Simulation summary

Formula; Symmetry; Case; Theory; Result
HfSSe; -; sheet, +0.8% uniaxial strain along a shortest lattice vector; LDA; "E_strain 0.389 meV atom⁻¹; in-plane uniaxial stress (+ tensile, − compressive) 0.615 N/m"
TiSnSSe3; -; sheet, -1% uniaxial strain along a shortest lattice vector; PBE; "E_strain 0.845 meV atom⁻¹; in-plane uniaxial stress (+ tensile, − compressive) -0.667 N/m"
δ3-MoN; -; [0001] axis strained uniaxially by +1.5%; PET-MAD-S 1.6 (machine-learned potential); "E_strain 2.642 meV atom⁻¹; uniaxial stress σ (positive in tension) 5.833 GPa"
Be4La2YScO10; P1; -2% uniaxial strain along [001]; PET-OMat-S (machine-learned potential); "E_strain 1.698 meV atom⁻¹; uniaxial stress σ (positive in tension) -2.292 GPa"